| crystal | symmetry | system | method | result |
|---|---|---|---|---|
| TiHfCa2O6 | I4/m | uniaxial [100] strain of +2.4% | r2SCAN | strain energy 4.552 meV atom⁻¹; σ (uniaxial, tension positive) 5.273 GPa |
| Sc3O4Br | P4/mmm | using the Lu3O4Br cell parameters | HSE06+BSE | binding energy of the lowest zero-momentum exciton 0.539 eV; index of refraction at 589 nm (excitons included) 2.176 |
| Mg4Cd2S5Se | P3m1 | +4.5% [11-20]/[0001] shear strain | PBEsol | electron effective mass 0.21 m0 |
| GaAl3In6P10 | Pm | - | PBEsol | electron effective mass 0.13 m0 |